Q: What does r2SCAN+rVV10 give for the reaction Zn(C2H5)2(g) → ZnC2H5* + C2H5* (dissociative adsorption; ZnC2H5 goes to the N atom and C2H5 to the Ga atom) at two bonded surface atoms (bare Ga and bare N) on clean (11-20)-oriented GaN surface (lateral cell size 1.14 nm²) (remark: charges from the smooth valence density)?
A: The total Bader charge of the atoms that came from the gas (with the products adsorbed) is 0.16 e.

Task: estimate the r2SCAN+rVV10//rev-vdW-DF2 result for the decomposition of Si3H8* to SiH3SiH2SiH2* + H* over Co/Si-terminated CoSi(100) in the presence of preadsorbed atomic chlorine (8.5 atoms/nm²) (lateral cell area: 1.17 nm²) (remark: the same calculation in rev-vdW-DF2 missed its lab check on clean surfaces' barriers; the surface itself rearranges; it may split as it lands; the layer rearranges into a higher form than its reference, and a lower one may exist; the slab's lower magnetic state isn't used).
Answer: activation barrier from the adsorbed reactant 0.88 eV

Q: What does r2SCAN+rVV10 give for the etch step (*Ge)(*Si)(*SiH)GeF + HF(g) + H2O(g) → (*Ge)(*Si)GeF2 + *SiH2 + H2O(g) (HF breaking the Ge-Si dimer bond, with H2O as the proton's relay) on hydrogen-passivated Si0.5Ge0.5(100)-2×1 surface with a single H bonded to every dimer atom (reacting Ge with initial Ge–F 1.77 Å, Ge–Si 2.40 and 2.46 Å and Ge–Ge 2.44 Å, 2.46 Å bond cleaved, 1.22 nm² supercell) (remark: one random arrangement of the alloy)?
A: The lower bound on the transition state's imaginary frequency is 234 cm-1.

Q: What does LDA on r2SCAN+rVV10 geometries give for a tetragonal P4mm PbTiO3(001) ferroelectric capacitor with Al(001) electrodes under short-circuit boundary conditions (16 cation planes, lower termination TiO2, upper termination PbO, face-centered cubic Al epitaxially strained to the film, no intermixing, single domain) (remark: not checked against measurements; an electrode reconstructed)?
A: The energy difference between the polarities (polarized up minus down) is 0.19 J/m².

Task: estimate the r2SCAN meta-GGA result for the recoil ejection of H from the surface of H-terminated Si(110) (one H per surface Si) after addition of 1.6 HCl per nm² (H atom 1.12 Å below the topmost atom, with 1 H-Si bond to the surface, recoil along the outward surface normal, 1.25 nm² cell, 0 K) (remark: this method missed its lab check on differences between elements' cohesive energies).
Answer: frozen-atom removal energy (to take neutral H far away with every atom frozen) 3.69 eV

Task: estimate the HSE06 (relaxed in HSE06) + transition-state theory with r2SCAN prefactors result for H interstitial in 3:1:2 (In:W:Zn) amorphous In-W-Zn oxide (155-atom model no. 4) (remark: a learned potential made the glass; the activation energy is too high, to judge by measurements on In-Ga-Zn oxides).
Answer: activation energy of the defect's diffusivity (charge +1, 100 to 400 °C) 1.47 eV and log10 of the diffusivity's Arrhenius prefactor in cm²/s (charge +1, 100 to 400 °C) -2.3

Q: What does rev-vdW-DF2 on r2SCAN+rVV10 geometries give for the reaction Si-Si + H2 → Si-H + H-Si of one molecule with one Si-Si bond in Si-rich hydrogenated amorphous silicon nitride (a-SiN:H, 13 at.% H, Si52N56H16 supercell) (breaking one 2.6 Å bond picked to give a low-energy transition state, where the target Si bonds to 2 N and 2 Si and the outgoing Si to 1 N and 3 Si, making angles of 109°, 112° and 126° with the bond being broken) (remark: barely checked against measurements; the glass is a bond-switching model; other bonds change too; probably about 0.2 eV too low, to judge by coupled cluster on molecules)?
A: The transition-state energy (relative to the free gas and the empty glass) is 1.46 eV and the activation barrier (from the molecule's lowest state beside the bond) is 1.58 eV.

Q: What does DFT (PBEsol) give for Pd at the coincidence interface of Ir(111) with O-terminated α-quartz SiO2(0001) (one solute atom per 0.83 nm², matched at 13:4 surface cells, rotated by 13.9°, SiO2 strained by -0.4% and -0.4%) (remark: the same calculation in r2SCAN missed its lab check; an idealized interface, with no sites tried inside the SiO2; the partner has distorted; the fracture surfaces are metastable; the bare oxygen-rich face may have a lower form)?
A: The Rice-Wang change in the work of separation per solute atom (negative if embrittling) (solute on the Ir fracture surface) is 0.36 eV.

Q: What does LAK ΔSCF on r2SCAN geometries give for an In atom (with a share of the trapped electrons; neighbours O at 2.09, 2.20, 2.31 and 2.32 Å; nearest metal In at 2.89 Å; 2.71 Å from the defect) at interstitial H (charge -1; as a hydroxyl; nearest metals Ga at 2.5 Å, In at 2.7 Å, In at 2.9 Å, In at 2.9 Å and In at 2.9 Å) in amorphous In-Ga-Zn-O (In:Ga:Zn = 10:1:1) (remark: not checked against measurements; a learned potential made the glass; metals trap two of the electrons, and in HSE06 such forms are almost never as stable as charge +1; without the cell's charged background, about 0.2 eV higher per unit of positive charge)?
A: The core-level In 3d binding-energy shift (relative to its element's mean in the defect-free film) is -0.32 eV.

Q: What does r2SCAN meta-GGA give for common salt [Fm-3m] (sheared along [1-10] on (110), cell otherwise free to relax) (remark: past the first instability in r2SCAN)?
A: The strain normal to the plane (at 14.9% shear strain) is 3.6 %, the strain normal to the plane (at 15.8% shear strain) is 4.0 %, the strain normal to the plane (at 16.6% shear strain) is 4.4 %, the strain normal to the plane (at 17.5% shear strain) is 4.9 %, the strain normal to the plane (at 18.4% shear strain) is 5.3 % and the strain normal to the plane (at 19.2% shear strain) is 5.8 %.

Q: What does r2SCAN meta-GGA give for monoclinic (P21/c) Hf0.5Zr0.5O2 with La on 12.5% of the cation sites and compensating vacancies on 3.12% of the O sites (clamped to the polar phase's (001) plane at +2% biaxial strain, in its own lowest orientation, one quasi-random Hf14Zr14La4O62 cell) (remark: not checked against measurements; the polar phase is strongly distorted)?
A: The energy relative to the polar Pca21 film is -40.4 meV per formula unit.

Task: estimate the rev-vdW-DF2 result for an ordered monolayer of the alkyne C8H6 (R-C≡CH → RCC* + ½ H2, R = phenyl) on bare Au(111) (3.92 molecules per nm², 2 per cell) (remark: not checked against measurements; without the herringbone reconstruction).
Answer: reaction energy per molecule (from the uncoated surface and the gas, negative if favourable) -0.20 eV, reaction energy per area (from the uncoated surface and the gas, negative if favourable) -0.8 eV/nm² and work function of the uncoated surface 5.49 eV

Q: What does binary-encounter-Bethe (BEB) theory on G0W0 levels//ωB97X-D3(BJ) give for gaseous Ge(MeCp)2 (name: bis(methylcyclopentadienyl)germanium) (remark: not checked against measurements)?
A: The electron energy at the peak of the ionization cross section is 68 eV.

Q: What does r2SCAN+rVV10 give for single V atom on Se-deficient freestanding monolayer 1T-HfSe2, one Se atom removed from the top surface (at its adsorption site for approach from above)?
A: The Bader charge of V is 0.44 e, the Hirshfeld moment of V is 3.15 μB, the net spin moment is 3 μB, the shortest V-Se distance is 2.62 Å and the shortest V-Hf distance is 2.90 Å.

Q: What does PW6B95-D3(BJ)//ωB97X-D3(BJ) give for the reactant complex of the gas-phase ligand exchange Ru(CH3)Cp(CO)2 + AlCl3 → Ru(CH3)Cl(CO)2 + AlCpCl2 (singlet) (remark: not checked against measurements)?
A: The enthalpy at 298 K relative to the separated reactants is -67.5 kJ/mol.

Task: estimate the r2SCAN+rVV10 result for the band of the antisymmetric deformation of CH3 bonded to C (6 modes per cell) at the reacting site after the step O-H* + Si(OEt)4 → O-Si(OEt)3* + EtOH on amorphous InGaZnO4 with 6.9 OH per nm² (1.2 nm² cell) (remark: such values missed their lab check in r2SCAN+rVV10; one small patch, and a learned potential made the glass; the product may have lower forms).
Answer: harmonic wavenumber of the band's lowest mode 1464 cm-1 and harmonic wavenumber of the band's highest mode 1481 cm-1

Task: estimate the LAK on r2SCAN geometries result for an O atom (bonded to 3 Ga; 2.81 Å from the defect) at interstitial H (charge -1; as H on metal; nearest metals Ga at 1.6 Å, Ga at 1.6 Å, Ga at 2.9 Å, Ga at 3.0 Å and Ga at 3.3 Å) in amorphous Ga-Zn oxide (Ga:Zn = 5:1) (remark: such values missed their lab check; a learned potential made the glass; usually not the lowest form at this charge).
Answer: quadrupole coupling C_Q of ¹⁷O 5.70 MHz

Task: estimate the DD-PBE0 on HSE06 geometries result for the Cu interstitial paired with a C-for-O substitution (Cu_{i}–C_{O}) in α-aluminum(III) oxide (charge 0, spin 1/2, about C1 symmetry, nucleus: Al with 5 O at 1.84 to 2.12 Å, 1 C at 1.93 Å and 1 Cu at 2.21 Å, 2.21 Å from the atom with the most spin) (remark: the isotropic part lacks core polarization).
Answer: isotropic ²⁷Al hyperfine coupling a 21.1 MHz and axial ²⁷Al hyperfine coupling b (A∥ = a + 2b) 3.71 MHz

Q: What does transition-state theory on r2SCAN+rVV10 give for the reaction AsH3(g) + Cl* → AsH2* + HCl(g) (exchange with a surface group; the molecule's H atom bonds to the surface group's Cl atom, and the rest of the molecule stays on the surface) at a surface Ga atom on GaP(110), otherwise clean (with H bound to one P next to the site, in a cell of 1.25 nm²) (remark: not checked against measurements; the barrier may be largely the molecule's release from another site; the products lie above the transition state)?
A: The log10 of the rate of crossing the barrier in s⁻¹ (from the gas at 1 Torr, per free site, 400 °C) is -1.2, the log10 of the rate of crossing the barrier in s⁻¹ (from the gas at 1 Torr, per free site, 550 °C) is -0.5, the log10 of the rate of crossing the barrier in s⁻¹ (from the gas at 1 Torr, per free site, 700 °C) is 0.1, the log10 of the rate constant of crossing the barrier in s⁻¹ (from the adsorbed state, 400 °C) is 2.7, the log10 of the rate constant of crossing the barrier in s⁻¹ (from the adsorbed state, 550 °C) is 4.6 and the log10 of the rate constant of crossing the barrier in s⁻¹ (from the adsorbed state, 700 °C) is 5.9.

Task: estimate the RPBE//rev-vdW-DF2 result for the reaction HCOOH* → HCO* + OH* on Ru(10-15) precovered with 8.9 CO per nm² (1.35 nm² cell) (remark: not checked against measurements; the layer rearranges into a higher form than its reference, and a lower one may exist; the search may have missed a lower arrangement of the layer).
Answer: reaction energy (each species adsorbed separately) 0.29 eV

Q: What does TASK give for Au on Si's site with added H near the interface of SiO2 on Si0.75Ge0.25(001) strained to Si (distance from interface 1 into the Si0.75Ge0.25: 3.6 Å) (remark: one site in one model; one charge is only metastable; not checked against measurements)?
A: The transition level above valence band of Si0.75Ge0.25 (+1/0) is -0.35 eV.

Task: estimate the HSE06 hybrid DFT result for Zn on Al's site next to a vacancy of Al in wurtzite AlN [P63mc] (charge 0, spin 1, about Cs symmetry, nucleus: Al with 4 N at 1.84 to 1.89 Å, 1.89 Å from the atom with the most spin, mean of 2 alike) (remark: the ground state is unsure; may be spin-contaminated; the isotropic part lacks core polarization).
Answer: principal ²⁷Al hyperfine value (smallest in size) -13.0 MHz, principal ²⁷Al hyperfine value (middle in size) -14.5 MHz and principal ²⁷Al hyperfine value (largest in size) -15.2 MHz

Task: estimate the PBE0-D3(BJ) on r2SCAN+rVV10 geometries result for the reaction Sn-O + CH3OH → Sn-OCH3 + H-O of one molecule with one Sn-O bond in amorphous SnO2 network (bond selected as typical, Sn–O distance 2.28 Å, first shell of 6 O for the attacked Sn and 3 Sn for the leaving O, Sn–O–Sn angles involving the bond 100°, 136°) (remark: a learned potential made the glass; the molecule falls apart with no barrier).
Answer: calculated gap of the cell at Γ (in the product) 3.03 eV

Task: estimate the HISS result for a S-for-O substitution (S_{O}) in ordered Hf0.5Zr0.5O2 [Pc] (O site, CN = 2 Hf + 1 Zr, ⟨d⟩ = 2.11 Å, M = 1 μB (q = +3) and 0 μB (q = +2), metastable geometry for q = +2) (remark: one charge is never the lowest (negative U)).
Answer: mass-weighted displacement ΔQ between the charge states (+3/+2) 3.26 amu^½ Å and largest displacement of an atom between the charge states (+3/+2) 0.29 Å